Q: What does r2SCAN+U give for monoclinic V4TiMnO12 (C2)?
A: The size of the Ti NMR quadrupolar coupling C_Q is 13.6 MHz and the Ti NQR frequency ν_NQR (highest line) is 2.86 MHz.

Q: What does r2SCAN+rVV10 shifted to the HSE06 gap give for rhombohedral In2CaP2 (R-3m)?
A: The calculated E_onset − E_g is 0.38 eV, the threshold energy for direct absorption of 10 per micrometer is 2.55 eV, the direct absorption coefficient at 589 nm is 3.3 per μm and the photovoltaic efficiency limit of a 0.5 μm film from direct optical transitions is 22.4 %.

Task: estimate the r2SCAN+rVV10 result for hexagonal cesium magnesium iodide (P6_3/mmc).
Answer: splitting of the top two valence bands 0.19 eV

Task: estimate the r2SCAN+rVV10 result for orthorhombic C10H10CoI (Cmcm).
Answer: C44 5.0 GPa, C55 4.8 GPa and C66 3.6 GPa

Q: What does r2SCAN+rVV10 give for tetragonal RuTlCsO4 (I-4)?
A: The formation energy relative to the convex hull is 177 meV/atom, the atomisation energy per atom is 4.13 eV per atom, the calculated density is 4.31 g/cm³ and the DFT+SOC formation energy is -1.076 eV per atom.

Q: What does r2SCAN+U give for triclinic FeCoCa2O6 (P-1)?
A: The average QTAIM atomic volume of Ca is 11.3 Å³, the average QTAIM atomic volume of Co is 7.0 Å³, the average QTAIM atomic volume of Fe is 6.4 Å³ and the average QTAIM atomic volume of O is 11.8 Å³.

Q: What does r²SCAN give for Sc3PdPt2 (P-3m1)?
A: The electronic density of states at the Fermi level N(E_F) is 0.56 per eV per atom.

Q: What does r²SCAN give for hexagonal Pt3La4Te (P6_3/mmc)?
A: The E_f is -1.40 eV per atom.

Task: estimate the r²SCAN result for cubic BeIr2Ti (Fm-3m).
Answer: optical absorption per unit volume of a small spherical particle in water between 400 and 700 nm 8.7 μm²/μm³ and optical absorption per unit volume of a small spherical particle in water between 700 and 1350 nm 1.7 μm²/μm³

Q: What does r2SCAN+U+rVV10 give for LiCoCl3 (P21/m)?
A: The mean net atomic charge of Li from Bader analysis is 0.91 e, the mean net atomic charge of Co from Bader analysis is 1.24 e and the mean net atomic charge of Cl from Bader analysis is -0.72 e.

Task: estimate the r²SCAN result for Zr4CoBi2 (I4/mcm).
Answer: number of electrons in occupied 6p states per Bi atom 3.6 and occupied Bi 6p band centre relative to E_F -2.79 eV

Task: estimate the r²SCAN result for Np2PuS6 (Immm).
Answer: saturation magnetisation μ_0M_s 0.57 T